monoclinic Ru4AgRh3Co6 in Pm was studied in SevenNet-l3i5 (machine-learned potential), where its ΔEf equals 0.19 eV atom⁻¹.